{"formula": "hexagonal MoVN2", "sg": "P6_3/mmc, #194", "xc": "r²SCAN", "volume-normalized absorption cross section of a small nanosphere in water (400–700 nm) [μm²/μm³]": 14, "volume-normalized absorption cross section of a small nanosphere in water (700–1350 nm) [μm²/μm³]": 5.6}
{"formula": "Tb2MnGa6", "sg": "Fm-3m", "xc": "r²SCAN", "average Bader charge of Tb [e]": 1.49, "average Bader charge of Mn [e]": 0.27, "average Bader charge of Ga [e]": -0.54}
{"formula": "orthorhombic ZnAuAg4", "sg": "Amm2, #38", "xc": "r²SCAN", "density of states at the Fermi level with spin-orbit coupling [per eV per atom]": 0.28}
{"formula": "tetragonal PaCr2SbO8", "sg": "I-4m2, #119", "xc": "r2SCAN+U", "electron mass m* in the basal (ab) plane [m_e]": 2.4, "m_e* along c [m_e]": 0.48}
{"formula": "Ba2CaBiO5", "sg": "Cmc21", "xc": "r²SCAN", "density of states at the Fermi level with spin-orbit coupling [per eV per atom]": 0.10}
{"formula": "rhombohedral Mg3LaSb3", "sg": "R-3, #148", "xc": "r2SCAN+rVV10", "compression modulus [GPa]": 43}
{"formula": "trigonal Sn6Au2Pt", "sg": "P-31m, #162", "xc": "r²SCAN", "Pt 5d projected DOS at the Fermi level (states/eV per Pt atom)": 0.15, "Au 5d projected DOS at the Fermi level (states/eV per Au atom)": 0.061, "Sn 5s projected DOS at the Fermi level (states/eV per Sn atom)": 0.054, "Sn 5p projected DOS at the Fermi level (states/eV per Sn atom)": 0.44}
{"formula": "Pb2Sb2O7", "sg": "Ima2", "xc": "r2SCAN shifted to the HSE06 gap", "a-axis refractive index at 589 nm": 2.23, "refractive index n along [010] at λ = 589 nm": 2.26, "real part of the refractive index for E ∥ c at 589 nm": 2.23}
{"formula": "tetragonal SnAl4Zn3Sr2", "sg": "P-4m2, #115", "xc": "r²SCAN", "plasma energy [eV]": 4.43, "rms electron group velocity at E_F [×10⁵ m/s]": 7.66, "product of resistivity and mean free path [×10⁻¹⁶ Ω m²]": 21.1, "min. plasma freq. [eV]": 2.09, "max. plasma freq. [eV]": 5.22, "electrical resistivity times electron mean free path (ρ·λ) for transport along the best axis [×10⁻¹⁶ Ω m²]": 15.8}
{"formula": "monoclinic Au3O4", "sg": "P2_1/c, #14", "xc": "r²SCAN", "elastic constant C11 [GPa]": 80.3, "elastic constant C12 [GPa]": 74.2, "elastic constant C13 [GPa]": 77.1, "elastic constant C22 [GPa]": 180, "elastic constant C23 [GPa]": 75.0, "elastic constant C33 [GPa]": 164}
{"formula": "hexagonal Tb5Si3B", "sg": "P6_3/mcm, #193", "xc": "r²SCAN", "V/N [Å3/atom]": 22.6}
{"formula": "tetragonal VCu2NaSe4", "sg": "P-42m, #111", "xc": "r2SCAN+rVV10 shifted to the HSE06 gap", "theoretical absorption onset relative to the band gap [eV]": 0.62, "photon energy hν at the 10 per micron onset of direct absorption [eV]": 2.44, "direct-transition absorption coefficient α(589 nm) [per μm]": 0.025, "maximum theoretical PV efficiency for a 0.5-micrometer-thick absorber (direct absorption only) [%]": 12.1}